With r2SCAN+rVV10, we obtain for tetrakis(ethylmethylamido)hafnium adsorbed on (0001) surface of β-Si<sub>3</sub>N<sub>4</sub> bearing 6.0 chlorine atoms and 6.0 NH groups per square nanometer (1.50 nm² supercell) a supercell dipole moment change due to adsorption, positive when the positive end points to the vacuum of 0.04 e Å, a zero-point energy (ZPE) contribution to the adsorption energy of 0.02 eV and a ΔS<sub>ads</sub>^harm at 250 °C, 1 bar of -205 J/(mol K).
With r2SCAN+rVV10, we obtain for H2 adsorbed on a full inhibitor layer of pivalic acid (bound by tBuCOOH → C5H9O2* + ½ H2; 3.9 per nm²) on bare TiN(100) (1.78 nm² cell) (remark: the reference surface relaxed to a lower form) a supercell dipole moment change due to adsorption, positive when the positive end points to the vacuum of 0.02 e Å, a work-function shift on adsorption of -0.03 eV, a zero-point energy (ZPE) contribution to the adsorption energy of 0.12 eV and a ΔS<sub>ads</sub>^harm at 250 °C, 1 bar of -98 J/(mol K).